Calculated properties

Sc<sub>6</sub>As<sub>2</sub>S (C2/m), (010) face, Sc<sub>6</sub>As<sub>2</sub>S-terminated, with Sc<sub>6</sub>As<sub>2</sub>S beneath by r2SCAN meta-GGA → specific surface energy 1.40 J/m^2
ordered Hf<sub>0.5</sub>Zr<sub>0.5</sub>O<sub>2</sub> (Pc), pair made of an aluminum-for-zirconium substitution and a tantalum-for-hafnium substitution, compositionally ordered alloy by HSE06 hybrid DFT → complex binding energy (> 0 is attractive) for Al<sub>Zr</sub><sup>×</sup> + Ta<sub>Hf</sub><sup>•</sup> → (Al<sub>Zr</sub>–Ta<sub>Hf</sub>)<sup>•</sup> 0.21 eV, complex binding energy (> 0 is attractive) for Al<sub>Zr</sub>′ + Ta<sub>Hf</sub><sup>•</sup> → (Al<sub>Zr</sub>–Ta<sub>Hf</sub>)<sup>×</sup> 0.34 eV, complex binding energy (> 0 is attractive) for Al<sub>Zr</sub>′ + Ta<sub>Hf</sub><sup>×</sup> → (Al<sub>Zr</sub>–Ta<sub>Hf</sub>)′ 0.07 eV, complex binding energy (> 0 is attractive) for Al<sub>Zr</sub>′ + Ta<sub>Hf</sub>′ → (Al<sub>Zr</sub>–Ta<sub>Hf</sub>)′′ -0.01 eV
spinel trinickel tetrasulfide, (111) face, terminated by a half-occupied layer of Ni, with S beneath by r2SCAN meta-GGA → local moment on the nickel atoms nearest the surface 0.02 μ_B
Ti<sub>2</sub>Ag (I4/mmm), single silicon impurity atom by r2SCAN meta-GGA (remark: it replaces Ag; with a chemical potential of -0.13 eV for the replaced atom) → solution energy relative to the elemental solute -0.77 eV
beta-Ga2O3 (C2/m), Mg on Ga's site next to Zn on Ga's site by HSE06 hybrid DFT (remark: another spin is within 0.1 eV) → total spin moment for q = 0 2 μ_B
Ba<sub>3</sub>MgNb<sub>2</sub>O<sub>9</sub> (barium magnesium niobate) (P-3m1), tungsten-for-niobium substitution by HSE06 hybrid DFT → donor level (0/+) above E<sub>v</sub> 3.65 eV, donor level (0/+) below E<sub>c</sub> 0.62 eV, acceptor level (-/0) above E<sub>v</sub> 4.23 eV, acceptor level (-/0) below E<sub>c</sub> 0.05 eV
Zr<sub>21</sub>S<sub>8</sub> (I4/m), (001) face, Zr<sub>21</sub>S<sub>8</sub>-terminated, with Zr<sub>21</sub>S<sub>8</sub> beneath by r2SCAN meta-GGA → displacement of surface sulfur atoms away from the middle of the slab -0.01 Å
cubic strontium disilicide, (100) face, Si-terminated, with Sr beneath by r2SCAN meta-GGA → displacement of surface silicon atoms away from the middle of the slab -0.10 Å
Cu2Ga2SeS3 (C2), (001) surface, ending in Cu over Se, from the bulk band edges by r2SCAN meta-GGA → valence band maximum below the vacuum level 5.08 eV
O3-NaRhO<sub>2</sub>, chlorine-for-oxygen substitution by r2SCAN with HSE06 band edges (remark: further charges may be stable) → PL FWHM (300 K, hole capture, initial charge 0) 0.53 eV
Ca3Cr3(PO4)4 (P-1), (100) surface, ending in Ca over O, from the bulk band edges by r2SCAN+U → valence band maximum below the vacuum level 3.79 eV
ordered Hf<sub>0.25</sub>Zr<sub>0.75</sub>N (R-3m), (10-11) face, terminated by a half-occupied layer of N, with Zr, N and Hf beneath by r2SCAN meta-GGA → workfunction 3.99 eV
LiYSiO4 (P21/c), (12-1) surface, ending in O over O and 2 O by r2SCAN meta-GGA → specific surface energy 0.99 J/m^2
NH<sub>4</sub>CsF<sub>2</sub> (Pnma), self-localized hole by r2SCAN meta-GGA → energy gain upon self-trapping 2.64 eV, energy level above the valence band maximum 5.67 eV, lattice deformation energy 3.03 eV
CaF<sub>2</sub> (calcium fluoride) (Fm-3m), vanadium-for-calcium substitution by HSE06 hybrid DFT → PL FWHM (300 K, hole capture, initial charge 0) 0.87 eV
Zr<sub>3</sub>Al<sub>3</sub>C<sub>5</sub> (P6<sub>3</sub>/mmc), Al_Zr–Zr_Al double antisite, charge: 0 by r2SCAN meta-GGA → E<sub>f</sub> (close antisite pair) 3.25 eV
Na<sub>5</sub>Nd<sub>4</sub>Si<sub>4</sub>O<sub>16</sub>F (I-4), sodium vacancy, Wyckoff position 2a (0, 0, 0) by r2SCAN with HSE06 band edges (remark: further charges may be stable) → luminescence band width at 300 K for capture of an electron by the defect with charge 0 0.75 eV
inverse trirutile Cr<sub>2</sub>TeO<sub>6</sub>, (001) face, CrO<sub>2</sub>-terminated, with TeO<sub>2</sub> beneath by r2SCAN+U → depth of empty surface states below the conduction band minimum 0.32 eV, directionally averaged tensile surface stress 0.4 N/m
Sb<sub>2</sub>O(SO<sub>4</sub>)<sub>2</sub> (P4<sub>1</sub>2<sub>1</sub>2), (001) face, O-terminated, with SbO beneath, from the bulk band edges by HSE06 hybrid DFT → valence band maximum below the vacuum level 7.74 eV
CuHg2GaS4 (I-4), Cu vacancy, in the growth that favours it most by r2SCAN with HSE06 band edges → formation energy with the Fermi level at midgap 0.30 eV
hexagonal boron nitride, pair made of a boron-on-nitrogen antisite defect and hydrogen in an interstitial position by HSE06 hybrid DFT → donor level (0/+) above E<sub>v</sub> 0.93 eV, donor level (0/+) below E<sub>c</sub> 4.62 eV, acceptor level (-/0) above E<sub>v</sub> 2.79 eV, acceptor level (-/0) below E<sub>c</sub> 2.76 eV
Ag<sub>3</sub>NSeO<sub>3</sub> (R3c), carbon-for-nitrogen substitution by r2SCAN with HSE06 band edges → PL FWHM (300 K, hole capture, initial charge -1) 0.31 eV
NiPtSb<sub>4</sub> (P2/m), (001) face, Sb-terminated, with Ni beneath and, on the other side, Sb-terminated, with Pt beneath by r2SCAN meta-GGA → mean E<sub>surf</sub> 0.88 J/m^2, directionally averaged mean tensile surface stress f 0.8 N/m
MgCN<sub>2</sub> (magnesium cyanamide) (P6<sub>3</sub>/mmc), dysprosium-for-magnesium substitution by HSE06 hybrid DFT (remark: further charges may be stable; 4f levels left out) → transition level (-/+) above E<sub>v</sub> 3.89 eV, transition level (-/+) below E<sub>c</sub> 1.08 eV
Cu<sub>2</sub>MgSiSeS<sub>3</sub> (Cm), selenium vacancy, in the growth environment that most promotes this defect by r2SCAN with HSE06 band edges → formation energy with the Fermi level at midgap 2.50 eV
AgIn(SO4)2 (C2/m), In vacancy by HSE06 hybrid DFT → triple acceptor level (3-/2-) above E<sub>v</sub> 1.43 eV, triple acceptor level (3-/2-) below E<sub>c</sub> 2.88 eV
PoO<sub>2</sub> (polonium dioxide) (Fm-3m), chlorine-for-oxygen substitution, in the growth environment that most promotes this defect by r2SCAN with HSE06 band edges → formation energy with the Fermi level at midgap 1.86 eV
m-hafnium dioxide, pair made of a carbon-for-oxygen substitution and a titanium-for-hafnium substitution by r2SCAN meta-GGA → metastable double acceptor level (2-/-) above E<sub>v</sub> 2.25 eV
In<sub>2</sub>SnO<sub>5</sub> (Cmcm) by r2SCAN meta-GGA → energy above hull (E<sub>hull</sub>) 58 meV per atom, energy of cohesion 4.58 eV atom⁻¹, density ρ 6.29 g cm⁻³, spin-orbit-corrected formation energy per atom -1.795 eV atom⁻¹
NaNbO<sub>2</sub>F<sub>2</sub> (P2<sub>1</sub>/c), (100) face, F-terminated, with Na beneath, from the bulk band edges by r2SCAN meta-GGA → valence band maximum below the vacuum level 7.41 eV
InP (indium(III) phosphide), titanium hopping between interstitial positions, zinc-blende, q=+2, unpaired electrons: 2 by CCSD(T) embedded in RPA+ → energy barrier for migration in three dimensions 1.19 eV
Ba<sub>2</sub>GaGeN (P2<sub>1</sub>/m), oxygen-for-nitrogen substitution by HSE06 hybrid DFT → donor level (0/+) above E<sub>v</sub> 0.38 eV, donor level (0/+) below E<sub>c</sub> 0.00 eV